When La4Re6O19 (I23) is calculated with r²SCAN, the DOS(E_F) is 0.086 per eV per atom.
We ran r2SCAN+rVV10 on ordered Y3AsTe1.5S0.5 (C2/m) and found that its DOS(E_F) is 0.33 per eV per atom.
When IrY8Ge3Te4 (R-3m) is calculated with r2SCAN+rVV10, the DOS(E_F) is 0.39 per eV per atom.
We ran r²SCAN on NiAuZn3 (P21/m) and found that its DOS(E_F) is 0.28 per eV per atom.
When LaCu4Al2 (I4/mmm) is calculated with r²SCAN, the DOS(E_F) is 0.40 per eV per atom.
When In5PdTi4 (P4/mmm) is calculated with r²SCAN, the DOS(E_F) is 0.54 per eV per atom.
We ran r²SCAN on In5Au2Sr4 (P2/m) and found that its DOS(E_F) is 0.48 per eV per atom.
We ran r2SCAN+rVV10 on TaTe2 (tantalum(IV) telluride) (Fmm2) and found that its DOS(E_F) is 0.12 per eV per atom.